Calculated properties

Crystal & Space group & Case & Theory & Atomic volume [A^3/atom] \\
\hline
SrTaNO2 & Pmc21 & - & TPSS & 13.4 \\
Rb4HfSe4 & I-42m & +0.75% biaxial strain in the (001) plane & HSE06 hybrid DFT & 51.5 \\